crystal & case & method & remark & result \\
\hline
amorphous InGaZnO$_4$ & O atom (neighbours Ga at 1.87 Å (which has 4 O), Zn at 1.90 Å (4 O), In at 2.10 Å (5 O)), defect-free quenched configuration #2 & DFT-r2SCAN & not checked against measurements; a learned potential made the glass & initial-state O 1s binding-energy shift (relative to its element's mean in the defect-free film) -0.21 eV \\
amorphous SiO$_2$ with 4.1 OH/nm² & methoxo(methyl)bis(methylcyclopentadienyl)hafnium adsorbed, 1.45 nm² of surface per supercell & transition-state theory on rev-vdW-DF2//r2SCAN+rVV10 & not checked against measurements; one patch of a glass that a learned potential made; the reference surface relaxed to a lower form; the slab has a lower form & Arrhenius activation energy of molecular desorption (250 °C) 1.36 eV; log10 of the rate constant of molecular desorption in s⁻¹ (150 °C) 3.8; log10 of the rate constant of molecular desorption in s⁻¹ (250 °C) 6.9; log10 of the rate constant of molecular desorption in s⁻¹ (350 °C) 9.0; log10 of the rate constant of molecular desorption in s⁻¹ (450 °C) 10.5 \\
EtCpH/Ru(10$\bar{1}$5) & EtCpH: 1-ethylcyclopentadiene & rev-vdW-DF2 & this method missed its lab check & adsorption energy (negative if bound) -3.04 eV; formation energy (against CH4(g) and H2(g)) 4.07 eV \\
a free-standing (011) film of 4 cation layers cut from polar orthorhombic (Pca21) HfO2 & polar axis c, with 1 × (OH⁻ added on the positive face and H⁺ added on the negative face) per 37 Å² cell & r2SCAN+rVV10 & not checked against measurements & mean bond length of O bound to 2 cations (at the polarization's positive face) 1.97 Å; mean Bader charge of O bound to 2 cations (at the polarization's positive face) -1.25 e; mean bond length of O bound to 3 cations (at the polarization's positive face) 2.09 Å; mean Bader charge of O bound to 3 cations (at the polarization's positive face) -1.29 e; mean bond length of OH bound to 1 cation (at the polarization's positive face) 1.93 Å; mean Bader charge of OH bound to 1 cation (at the polarization's positive face) -0.63 e \\
H–Si(100)(2×1) with one Si–H bond per dimer atom & C atom (in C5H6F3O2; bonded to 2 C and O) of reacted trifluoroacetylacetone (enol) (turned into C5H6F3O2 (with H from the slab, on Si)), areal coverage of 0.85 per square nanometer & r2SCAN on r2SCAN+rVV10 geometries & other products may be lower & Bader charge of C (ground state) 0.64 e; Bader charge of C (with the core hole, counting its charge) -0.59 e; adsorbate's gain of Bader electrons with the core hole (which overstates the charge transfer) 0.11 \\
surface reaction MoF$_6$(ads) + Si(ads) → MoF$_5$(ads) + SiF(ads) on Mo(321) & - & harmonic transition-state theory on r2SCAN+rVV10//rev-vdW-DF2 & the same calculation in rev-vdW-DF2 missed its lab check on barriers; only an estimate, as no saddle converged; a reactant or product has no intact minimum & log10 of the backward rate constant in s⁻¹ (300 °C, per site at unit coverages) -13.6 \\